substrate-free ZrO2 film 8 cation layers thick, cut parallel to the (-101) plane of the monoclinic P21/c crystal, with 3 HF taken up on each face per 35 Å² cell by r2SCAN+rVV10 (remark: not checked against measurements; sensitive to the arrangement of H; the k-mesh can miss a band edge) -> electron affinity (from the bulk band edge, mean of both faces) 3.83 eV
freestanding (110)-oriented film of rocksalt MgO (Fm-3m, 10 cation layers thick), 2×2 cell, with 2 × (O replaced by NH) on each face per 50 Å² cell by r2SCAN+rVV10 (remark: not checked against measurements; sensitive to the arrangement of H; the k-mesh can miss a band edge) -> electron affinity (from the bulk band edge, face with the higher vacuum level) 0.34 eV, electron affinity (from the bulk band edge, face with the lower vacuum level) 0.12 eV
Pca2_1 Hf0.5Zr0.5O2 (010) slab in vacuum (6 cation layers), polar axis c, Hf and Zr in alternate planes, with 1 × (O replaced by NH) on each face per 27 Å² cell by r2SCAN+rVV10 (remark: not checked against measurements; sensitive to the arrangement of H; the k-mesh can miss a band edge) -> electron affinity (from the bulk band edge, face with the higher vacuum level) 2.32 eV, electron affinity (from the bulk band edge, face with the lower vacuum level) 2.29 eV
free-standing (110) film of 11 cation layers cut from zinc blende (F-43m) ZnO, indexed on a 4.5 × 4.5 × 4.5 Å cell, bare by r2SCAN+rVV10 (remark: not checked against measurements; the k-mesh can miss a band edge) -> electron affinity (from the bulk band edge, mean of both faces) 5.12 eV
a free-standing (010) film of 6 cation layers cut from monoclinic (P21/c) HfO2, with 3 H2O taken up on each face per 26 Å² cell by HSE06 on r2SCAN+rVV10 geometries (remark: not checked against measurements; some molecules are loosely bound and turn easily; sensitive to the arrangement of H; the k-mesh can miss a band edge) -> electron affinity (from the bulk band edge, mean of both faces) 0.80 eV
freestanding GaN thin film with (0001) orientation and 6 cation layers derived from the wurtzite structure (P63mc), 2×2 cell, with 3 × (OH⁻ added on the positive face and H⁺ added on the negative face) per 35 Å² cell by one-shot HSE06 on r2SCAN+rVV10 orbitals and geometries (remark: not checked against measurements; sensitive to the arrangement of H; the k-mesh can miss a band edge) -> electron affinity (from the bulk band edge, polarization's positive face) 4.37 eV, electron affinity (from the bulk band edge, polarization's negative face) 1.66 eV
freestanding (110)-oriented film of rocksalt AlN (Fm-3m, 7 cation layers thick), bare by one-shot HSE06 on r2SCAN+rVV10 orbitals and geometries (remark: not checked against measurements; the k-mesh can miss a band edge) -> electron affinity (from the bulk band edge, mean of both faces) 0.20 eV
unsupported (11-20) slab of corundum-type α-Al2O3 (space group R-3c) containing 6 cation layers, indexed on a 4.8 × 4.8 × 13.0 Å cell, bare by r2SCAN+rVV10 (remark: not checked against measurements; the k-mesh can miss a band edge) -> electron affinity (from the bulk band edge, mean of both faces) 1.64 eV
a free-standing (100) film of 4 cation layers cut from rutile (P42/mnm) GeO2, bare by HSE06 on r2SCAN+rVV10 geometries (remark: not checked against measurements; the k-mesh can miss a band edge) -> electron affinity (from the bulk band edge, mean of both faces) 5.79 eV
unsupported 6-cation-layer slab model of the brookite TiO2 (001) surface, indexed on a 9.2 × 5.4 × 5.1 Å cell, at -2% biaxial strain, bare by one-shot HSE06 on r2SCAN+rVV10 orbitals and geometries (remark: not checked against measurements; one-shot gaps come out too wide in this compound; the k-mesh can miss a band edge) -> electron affinity (mean of both faces) 3.96 eV, calculated band gap (counting any surface states) 3.97 eV
freestanding (110)-oriented cubic fluorite CeO2 (Fm-3m) film 8 cation layers thick, bare by one-shot HSE06 on r2SCAN+rVV10 orbitals and geometries (remark: not checked against measurements; one-shot gaps come out too wide in this compound; the k-mesh can miss a band edge) -> electron affinity (mean of both faces) 1.60 eV, calculated band gap (counting any surface states) 4.08 eV
freestanding (110)-oriented rutile SnO2 (P42/mnm) film 3 cation layers thick, bare by r2SCAN+rVV10 (remark: not checked against measurements; the k-mesh can miss a band edge) -> electron affinity (from the bulk band edge, mean of both faces) 6.41 eV